LAK on r2SCAN geometries predicts that an O atom (bonded to 2 In and 2 Zn at 1.98 to 2.25 Å) in amorphous mixed oxide of indium, gallium and zinc in the atomic proportions 4:2:3 (pristine structure from quench run 3) (remark: such values missed their lab check; a learned potential made the glass; the sign means little, as η is near 1) has a quadrupole coupling C_Q of ¹⁷O of 1.91 MHz.

LAK on r2SCAN geometries gives a Zn atom (neighbours O at 1.96, 2.00, 2.04 and 2.06 Å; nearest metal In at 2.77 Å; 1.62 Å from the defect) at an O vacancy (charge +1; the missing O was bonded to 2 In, 1 Ga and 1 Zn; nearest metals Zn at 1.6 Å, In at 1.9 Å, In at 2.4 Å, Ga at 2.6 Å and Ga at 3.7 Å) in amorphous mixed oxide of indium, gallium and zinc in the atomic proportions 2:3:1 (remark: a learned potential made the glass; it may ionize in a larger cell; this form is never the stable one in HSE06) a net s spin on the atom (in its PAW sphere) of 0.010 electrons, a net p spin on the atom (in its PAW sphere) of 0.009 electrons and a net d spin on the atom (in its PAW sphere) of 0.012 electrons.

r2SCAN+rVV10 gives a surface O atom (bonded to 2 Ir, and to Si of the adsorbate; 0.5 Å above the adsorbate-free surface's top heavy atom) beside intact adsorbed SiH2 on Ir(111) with one fcc-bound O atom per four top-layer Ir atoms (2×2 periodicity) (areal coverage of 0.98 per square nanometer) (remark: at best metastable, as a reacted form is lower; a bond of the surface opens) a bond length O-Ir of 2.18 Å and a bond length O-Si (to the adsorbate) of 1.70 Å.

HSE06 on r2SCAN geometries gives an O atom (bonded to 1 In and 3 Zn at 1.93 to 2.31 Å) in low-density amorphous InGaZnO4 (5.24 g/cm³) (pristine structure from quench run 8) (remark: such values missed their lab check; a learned potential made the glass) a quadrupole coupling C_Q of ¹⁷O of 1.76 MHz.

LAK on r2SCAN geometries predicts that a Zn atom (bonded to 4 O; 3.20 Å from the defect) at interstitial H (charge -1; as a hydroxyl; nearest metals Ga at 2.5 Å, In at 2.8 Å, Zn at 2.8 Å, Zn at 3.2 Å and Ga at 3.3 Å) in amorphous In-Ga-Zn oxide (In:Ga:Zn = 3:1:2) (remark: such values missed their lab check; a learned potential made the glass; it may ionize in a larger cell; metals trap two of the electrons, and in HSE06 such forms are almost never as stable as charge +1) has a quadrupole coupling C_Q of ⁶⁷Zn of 11.6 MHz.

r2SCAN+rVV10//rev-vdW-DF2 gives the bond scission of adsorbed CHNH that gives HCN* and H* on molybdenum (110) (remark: the same calculation in rev-vdW-DF2 missed its lab check) an activation barrier from the adsorbed reactant of 1.13 eV.

transition-state theory on optB88-vdW//r2SCAN+rVV10 predicts that the reaction HfCp2Me2 → Hf(C5H5)2Me* + Me* (HfCp2Me2 = bis(cyclopentadienyl)dimethylhafnium) at a full inhibitor layer of pyridine (bound by pyridine → C5H4N* + ½ H2; 4.7 per nm²), less one molecule per cell, on clean W(110) (surface cell area 1.48 nm², p = 10 Pa) (remark: not checked against measurements; a product has no bond to the surface, and might desorb; an unconfirmed saddle; the product can fall back, so it assumes a further step that takes 1 s; with estimated vibrations) has a log10 of the net rate per site in s⁻¹, ignoring competing reactions (150 °C) of -19.6, a log10 of the net rate per site in s⁻¹, ignoring competing reactions (250 °C) of -19.0 and a log10 of the net rate per site in s⁻¹, ignoring competing reactions (350 °C) of -18.6.

PBE0-D3(BJ) on r2SCAN+rVV10 geometries predicts that one HCl molecule in non-crystalline SiO2 (guest in the most stable position of one cell, its centre 3.31 Å from the nearest atom of the empty glass, nearest guest–host pair H–O at 2.06 Å) (remark: not checked against measurements; a learned potential made the glass) has a solution energy (from the free gas, negative if bound) of -0.46 eV.

r²SCAN gives polar orthorhombic (Pca21) HfO2 with Mg on 3.12% of the cation sites and compensating vacancies on 1.56% of the O sites ((111) film at +3% biaxial strain, one quasi-random Hf31MgO63 cell) (remark: not checked against measurements) a mean static permittivity (at fixed strain) of 27.0, a static permittivity normal to the film (at fixed strain) of 23.6, a mean optical permittivity of 4.60, a static permittivity along the long axis a (at fixed strain) of 20.2, a static permittivity along b (at fixed strain) of 29.6 and a static permittivity along the polar axis c (at fixed strain) of 31.4.

r2SCAN with HSE06 band edges gives Zn at an interstitial site in orthorhombic Si2CN4 (Aea2) (with the chemical potential of zinc at -0.88 eV with respect to the elemental reference phase) (remark: a lower state may be missing; the host itself is unstable; the chemical potentials are unsure; not checked against measurements) a formation energy with Fermi level at valence band top (charge +2) of -1.86 eV, a formation energy with Fermi level at valence band top (charge +1) of 0.97 eV, a formation energy with Fermi level at valence band top (charge 0) of 3.44 eV and a formation energy with Fermi level in mid gap of 3.44 eV.

DD-PBE0 on HSE06 geometries predicts that a substitutional Ag atom in Si (charge state -1, S = 1, approximately C_3v symmetry) (remark: the ground state is unsure) has a net spin on all the Ag atoms of 0.30 electrons and a net spin on all the Si atoms of 1.70 electrons.

ωB97X-D3(BJ) predicts that gaseous Ni(OH) (name: hydroxonickel) has a Ni-O distance of 1.765 Å.

r2SCAN-D4//ωB97X-D3(BJ) predicts that the Ga + OAc dissociation channel of the isolated Ga(OAc) molecule (remark: not checked against measurements) has a bond dissociation energy at 0 K of 4.42 eV.

rev-vdW-DF2 predicts that Nb(CH3)* + H* → Nb* + CH4* on NbSi2 (10-12), Si-terminated surface (remark: this method missed its lab check; the surface itself rearranges; the saddle is only one stage's, and another may be higher; DFT didn't follow the whole path) has an activation barrier from the separately adsorbed reactants of 0.83 eV.

unimolecular rate theory on r2SCAN-D4//PBE0-D3(BJ) gives gaseous SiH3N(C(CH3)(NCH3))(CH3) (partial pressure 10 Pa in 100 Pa of N2) (remark: the same calculation in ωB97M-V missed its lab check on main-group rates; faster routes may be missing) a log10 of an upper bound on the total one-step unimolecular decomposition rate in s⁻¹ (100 °C) of -16.6, a log10 of an upper bound on the total one-step unimolecular decomposition rate in s⁻¹ (200 °C) of -10.2, a log10 of an upper bound on the total one-step unimolecular decomposition rate in s⁻¹ (300 °C) of -6.1, a log10 of an upper bound on the total one-step unimolecular decomposition rate in s⁻¹ (400 °C) of -3.1 and a temperature at which an upper bound on the total one-step unimolecular decomposition rate reaches 0.01 s⁻¹ of 440 °C.

scalar-relativistic PBE0 predicts that an isolated Cd⁰–Lu⁰ atom pair (lowest electronic state found, relative to the separated-atom limit) (remark: not checked against measurements) has an interaction energy (1.5 Å apart) of 31.23 eV, an interaction energy (1.6 Å apart) of 21.48 eV, an interaction energy (1.8 Å apart) of 10.50 eV, an interaction energy (2 Å apart) of 5.295 eV, an interaction energy (2.2 Å apart) of 2.497 eV and an interaction energy (2.4 Å apart) of 0.987 eV.